Calculations on Ni(CH2CHCH2)2* → Ni(CH2CHCH2)* + CH2CHCH2* on CH3-precovered (6.4 nm⁻²) Al/Ni-terminated NiAl(110) (supercell area of 0.94 nm²) with rev-vdW-DF2 (remark: this method missed its lab check on clean surfaces' barriers; the barrier may be far too high, as the path may not begin at the reactant's lowest pose; the layer rearranges into a higher form than its reference, and a lower one may exist; it binds differently on the clean surface) yield an E_TS(covered) − E_TS(clean), both relative to the gas phase of 1.42 eV. Calculations on an In atom (with a share of the trapped electrons; neighbours O at 2.11, 2.17, 2.20 and 2.31 Å; nearest metal Ga at 2.64 Å; 1.86 Å from the defect) at an O vacancy with one H 2.9 Å away (charge -1; as H on metal; the missing O was bonded to 1 In, 1 Ga and 2 Zn; the metals nearest to the vacant site are Ga at 1.7 Å, In at 1.9 Å, Zn at 2.2 Å, Zn at 2.3 Å and In at 3.6 Å) in amorphous 3:2:1 indium-gallium-zinc oxide with r2SCAN ΔSCF (remark: not checked against measurements; a learned potential made the glass; it may ionize in a larger cell; metals trap two of the electrons, and in HSE06 such forms are almost never as stable as charge +1; without the cell's charged background, about 0.2 eV higher per unit of positive charge) yield an In 3d binding energy relative to the average for indium in the defect-free film of 0.00 eV. Calculations on the Ta(Hf)–Al(Hf) complex in HfO2 (Pca2_1, No. 29) (charge +1, spin 1/2, about C1 symmetry, nucleus: Hf with 7 O at 2.02 to 2.46 Å, 2.46 Å from the atom with the most spin) with PBEsol on HSE06 geometries (remark: the electron may be partly the host's own) yield a spin-up minus spin-down electron count in the atom's Voronoi cell of -0.005 electrons. With r2SCAN+rVV10, we obtain for the reaction H* + H* → H2(g) (recombinative desorption) at two bonded surface atoms (In-H and N-H) on otherwise bare InN(10-10) (1.61 nm² supercell) (remark: this method missed its lab check on barriers) a reaction barrier of 2.44 eV and a barrier for the back reaction of the adsorbed products of 0.62 eV. Calculations on a (0 0 1)-oriented surface of PtSi (Pnma, No. 62) (MnP-type structure, axes b < a < c, 17.9 Å slab, cut between atomic planes 0.98 Å apart, with Si outermost on both sides, reconstructed in a cell of 5.61 × 7.22 Å, on one of the slab's two faces, for the Pt atom 1.01 Å below the outermost atom) with r²SCAN (remark: in r2SCAN the structure is unstable, or nearly so, even before it's strained) yield a Bader partial charge Q_B (min. of 2 distinct values) of -1.22 e, a net Bader charge, the higher of its 2 different values of -1.21 e, a d_min(Pt–Si), lower of 2 distinct values of 2.38 Å and a nearest-neighbor Pt–Si distance (larger of 2 distinct values) of 2.381 Å. Calculations on an O atom (in CO; bonded to C) of the adsorbed product of the step CoCp(CO)2 → Co(C5H5)(CO)* + CO* on pristine nickel (111) substrate (coverage = 1.20/nm2) with PBEsol ΔSCF on r2SCAN+rVV10 geometries (remark: not checked against measurements; the product may have lower forms) yield an E_B(O 1s) plus adsorbate-free surface work function, minus E_B of O bonded to C in gaseous CoCp(CO)2 of -2.89 eV. Calculations on polar orthorhombic (Pca21) Hf0.25Zr0.75O2 with Ca on 6.25% of the cation sites and compensating vacancies on 3.12% of the O sites (stress-free, one quasi-random Zr23Hf7Ca2O62 cell, uniform polarization reversal with oxygen crossing the cation planes, through Pbcm) with r²SCAN (remark: the same calculation in r2SCAN+rVV10 missed its lab check; real films switch at far lower fields) yield an intrinsic coercive field from max. dE/dP along the path, forward switching of 17.5 MV/cm and an intrinsic E_c from the steepest slope of the path (backward) of 17.5 MV/cm. Calculations on the band of the antisymmetric deformation of CH3 bonded to Ir (2 modes per cell) at the reacting site before the step Me* + H* → CH4 (earlier: CH4 dissociates at a bond to H) on bare Ir(111) (1.0 nm² cell) with PBEsol (remark: such values missed their lab check in r2SCAN+rVV10) yield a harmonic vibrational frequency (intensity-weighted average) of 1350 cm^-1. Calculations on the band of the antisymmetric deformation of CH3 bonded to Si (6 modes per cell) at the reacting site after the step SiMe3(NMe2) → SiMe3* + NMe2* on siloxane-terminated α-quartz SiO2(0001) (1.4 nm² surface cell) with PBEsol (remark: not checked against measurements; the product may have lower forms; rough, from few k-points) yield an absolute IR intensity A per cell (E ∥ surface, both directions summed) of 5.5 km/mol. With r²SCAN, we obtain for a Ga atom (bonded to 4 O; 3.85 Å from the defect) at an O vacancy (charge 0; the missing O was bonded to 3 Ga; nearest metals Ga at 1.3 Å, Ga at 1.8 Å, Ga at 2.9 Å, Zn at 3.4 Å and Ga at 3.5 Å) in amorphous Ga-Zn oxide (Ga:Zn = 2:1) (remark: such values missed their lab check; a learned potential made the glass; includes a lasting rearrangement of the glass) a ⁷¹Ga QCC (C_Q) of 21.2 MHz and a quadrupolar asymmetry parameter η_Q of 0.70. With PBEsol (partly with r2SCAN force constants) + T-matrix, we obtain for Co(Sn) in rutile SnO2 (P4_2/mnm, No. 136) (charge state q = 0, spin S = 1/2) (remark: not checked against measurements; leaves out scattering by the defect's spin or reorientation; sensitive to a small gap between the defect's levels) a lowest resonant phonon-scattering frequency, sharp or broad, from the scattering phase shifts of 4.2 THz. With LAK on r2SCAN geometries, we obtain for cubic BN (F-43m) with Be on 1.56% of the B sites (1.3×10²¹ cm⁻³) (periodic array of neutral dopants, at the undoped r2SCAN lattice, no spin-orbit coupling) (remark: the same calculation in HSE06 missed its lab check) an optical effective mass of the undoped host at the same hole concentration in the rigid-band approximation of 0.695 mₑ and an unscreened plasma energy of the undoped host in the rigid-band approximation at the same hole concentration of 1.62 eV. With RPBE//rev-vdW-DF2, we obtain for the reaction NbH3Cp2* → NbH2Cp2* + H* on Si-terminated NbSi2(10-12) precovered with 4.9 I per nm² (supercell area of 2.05 nm²) (remark: the surface itself rearranges; it binds differently on the clean surface) an E_TS(covered) − E_TS(clean), both relative to the gas phase of 0.73 eV. With r²SCAN, we obtain for the O(N)–N(B) complex in h-BN (P6_3/mmc, No. 194) (at the measured lattice, charge +1, Cs symmetry, atom: the defect's N, with 2 N as neighbours) an on-site force constant along the stiffest axis (all other atoms fixed) of 49.2 eV/Å², an on-site IFC (intermediate axis, other atoms fixed) of 41.6 eV/Å² and a minimum principal value of the onsite force-constant tensor Φ_ii (all other atoms clamped) of 14.3 eV/Å². Calculations on Pd(Zn) in zinc-blende ZnSe with r²SCAN yield a nearest-neighbour distance d_NN of Pd (neighbour: Se), charge 0 of 2.50 Å, an off-center displacement of Pd (charge state 0) of 0.19 Å, a nearest-neighbour distance d_NN of Pd (neighbour: Se), charge -1 of 2.51 Å and an off-center displacement of Pd (charge state -1) of 0.05 Å. With r2SCAN with HSE06 band edges, we obtain for C(Zn) in ordered ZnSe0.25S0.75 (P-43m, No. 215) (alloy with an ordered atomic arrangement) (remark: a charge may not be stable; the host's gap may be too narrow) a transition level ε(+/0) measured from the VBM of 1.54 eV, a transition level ε(+/0) measured down from the CBM of 1.50 eV, a transition level ε(0/-) measured from the VBM of 1.59 eV and a transition level ε(0/-) measured down from the CBM of 1.44 eV. Calculations on the F interstitial at the Al-terminated θ-CuAl2(001)–Ta-terminated WC-type TaN(0001) coincidence interphase boundary (areal solute density 1/1.08 nm⁻², commensurate 3:15 surface cells, θ = 15°, ε(TaN) = 0.1%, -3.7%) with PBEsol (remark: the same calculation in r2SCAN missed its lab check; an idealized interface, with no sites tried inside the TaN; the conductor would break within itself first; the fracture surfaces are metastable) yield a ΔW_sep per solute atom (Rice-Wang), solute on the CuAl2 fracture surface, negative for embrittlement of -1.06 eV. With r2SCAN+rVV10, we obtain for Ti(OiPr)4 adsorbed on bare Ti(0001) (coverage 0.64 per nm², intact) (remark: partly dissociated, with a bond stretched by over 18%; the slab's magnetism is unchecked; the slab's magnetism is probably much exaggerated; at best metastable, as a reacted form is lower in r2SCAN+rVV10) a shortest O-Ti bond length between adsorbate and surface of 2.05 Å, a d(Ti_ads–Ti_surf), shortest of 2.37 Å, a largest-magnitude change in Ti-O bond length on adsorption (signed) of 0.370 Å, a largest-magnitude change in C-O bond length on adsorption (signed) of 0.047 Å and a largest-magnitude change in C-H bond length on adsorption (signed) of 0.017 Å. With RPBE//rev-vdW-DF2, we obtain for cyclo[CH2CH2CH2CHCHCH](ads) on RuAl(110), Al/Ru-terminated (remark: the same calculation in rev-vdW-DF2 missed its lab check) a formation energy relative to CH4(g) and H2(g) of 6.28 eV. With optB88-vdW on rev-vdW-DF2 geometries, we obtain for an ordered monolayer of the phosphonic acid C11H25O4P (R-PO(OH)2 → RPO3H* + ½ H2, R = 11-hydroxyundecyl) on pristine (111) facet of Al (molecular coverage 4.84 nm⁻², 1 per periodic cell) (remark: not checked against measurements; noisy by about 0.05 eV) a work function of the surface without the monolayer of 4.26 eV. Calculations on a surface Al atom (bonded to 4 O and F; 6.3 Å below the adsorbate-free surface's top heavy atom) beside intact adsorbed MgCp2 on amorphous Al2O3 with a surface fluorine density of 7.2 nm⁻² (coverage = 0.90/nm2) with r2SCAN+rVV10 (remark: one small patch, and a learned potential made the glass; the surface is metastable, as it has a lower form; partly dissociated, with a bond stretched by over 18%; a bond of the surface opens) yield an Al-O bond length (min) of 1.78 Å, a longest Al-O bond distance of 1.80 Å and an Al-F bond distance of 2.06 Å. Calculations on HfO2 (polar orthorhombic Pca2₁) doped with Y on 12.5% of the cation sublattice and charge-balanced by vacancies on 3.12% of O sites (on a (111) polar-phase template at 0% epitaxial strain, in its own energetically favored orientation, one Hf28Y4O62 quasirandom configuration) with LDA (remark: not checked against measurements) yield an energy difference from the polar Pca2_1 film, E − E_film(Pca2_1) of 0.0 meV per formula unit. With PBE0-D3(BJ) on r2SCAN+rVV10 geometries, we obtain for the reaction Si-N + HCl → Si-Cl + H-N of one molecule with one Si-N bond in amorphous Si4O5N2 (at one 1.84 Å bond picked for a low product, with the attacked Si bonded to 3 O and 1 N, and the leaving N to 3 Si at angles of 110° and 142° to the bond) (remark: a learned potential made the glass) a calculated band gap at Γ of the host cell before the molecule is added of 6.07 eV, a calculated Γ-point electronic gap of the cell in the initial state (molecule in place, not yet reacted) of 6.10 eV, a calculated E_g(Γ) at the transition state of 6.12 eV and a calculated E_g(Γ) of the product cell of 6.39 eV. Calculations on the etch step (*Si)2(*SiH)Si(OCH3) + HCl(g) → (*Si)2SiCl(OCH3) + *SiH2 (HCl breaking the Si-Si dimer bond) on (2×1)-reconstructed Si(100) surface with each dimer atom capped by a single H (cell area 1.18 nm²) with RPBE//r2SCAN+rVV10 (remark: r2SCAN+rVV10 missed its lab check on barriers) yield a forward barrier from the adsorbed state of 1.43 eV, an E_TS (relative to separated reactants) of 1.38 eV and an E_a (reverse) of 1.63 eV. Calculations on Mn(Al) in V2AlC (P6_3/mmc, No. 194) with PBEsol on r2SCAN geometries (remark: not checked against measurements) yield a heat of solution of manganese (references: bulk Mn and bulk Al) of 1.25 eV. Calculations on the Ta(Zr)–Sr(Zr) complex in monoclinic ZrO2 (P2_1/c, No. 14) (charge 0, spin 1/2, about C1 symmetry, nucleus: Sr with 7 O at 2.33 to 2.47 Å, part of the defect, 2.38 Å from the atom with the most spin) with r2SCAN on HSE06 geometries (remark: this charge is never the stable one; the isotropic part lacks core polarization) yield an isotropic HFC of ⁸⁷Sr of -21.3 MHz and a ⁸⁷Sr anisotropic hyperfine coupling b (A∥ = a + 2b) of -5.34 MHz. With RPBE//r2SCAN+rVV10, we obtain for the ligand transfer F* + MoO2Cl2 → Cl* + MoO2FCl, which hands Cl to a top La atom (originally bonded to 9 F) on LaF3(0001) (1.33 nm² supercell) (remark: not checked against measurements; other bonds change too) an energy of the separated products relative to the most strongly bound state found of 0.04 eV. Calculations on the reaction Si-O + H2 → Si-H + H-O of one molecule with one Si-O bond in ZrSiO4 (amorphous) (averaged over 3 representative bonds) with PBE0-D3(BJ) on r2SCAN+rVV10 geometries (remark: the same calculation in r2SCAN+rVV10 missed its lab check on reaction energies; a learned potential made the glass; the search is unsure in glasses with a metal; at some sites the attacked bond doesn't fully break) yield a product-state energy with the free molecule plus empty glass as the zero of energy (negative = more stable) of 1.73 eV. With HSE06+D3(BJ), we obtain for Cl substituting for the O of an O dangling bond backed by a single Al, near the a-Al2O3/monolayer WSe2 interface (within non-crystalline Al2O3, 1.2 Å from interface no. 2) (remark: one site in one model; shallow levels aren't counted; includes a wider rearrangement of the stack) a q (stable for all E_F in the 1L-WSe2 gap) of 0.00 e. With rev-vdW-DF2//r2SCAN+rVV10, we obtain for NO adsorbed on fluorinated anatase TiO2(101), with 5.2 terminal F and 5.2 bridging F per nm² (molecular adsorbate, areal density 0.86 nm⁻²) (remark: not checked against measurements; the gap nearly closes, so it's sensitive to the cell and method) an E_slab+ads − E_slab − E_ads,free of -0.47 eV. Calculations on Cl loss from adsorbed ScCl3 to give ScCl2* and Cl* on the Al/Sc termination of Al3Sc(111) after preadsorption of 3.4 CH3CH(CH2)CH3/nm² (supercell area of 1.16 nm²) with rev-vdW-DF2 (remark: this method missed its lab check on clean surfaces' barriers; the saddle has no imaginary mode on a rigid slab; the layer rearranges into a higher form than its reference, and a lower one may exist) yield a transition-state energy relative to the gas-phase reactant of -0.80 eV and an E_TS(covered) − E_TS(clean), both relative to the gas phase of 1.48 eV. With DD-PBE0 on HSE06 geometries, we obtain for Pt(Ge) in Ge-I (at the measured lattice, charge -1, spin 1/2, about Cs symmetry, nucleus: Ge with 4 Ge at 2.45 Å, 6.26 Å from the atom with the most spin, mean of 2 alike) (remark: sensitive to the k-mesh; rough, as it's sensitive to the k-mesh; the isotropic part lacks core polarization) a ⁷³Ge Fermi contact hyperfine interaction of -5.50 MHz and a b(⁷³Ge) (hyperfine tensor with A∥ = a + 2b) of -0.63 MHz.